Formula, Symmetry, Case, Theory, a [Å], Lattice parameter c [Å], Volumetric mass density [g cm⁻³], Mean distance to the closest neighbouring atom [Å], Mean bond length between the Sr site and its 2 nearest neighbours [Å]
ClI2RbSr, "P4/mmm, No. 123", pressure: 4 GPa, DFT-PBE, 6.119, 5.344, 3.837, 3.105, 2.672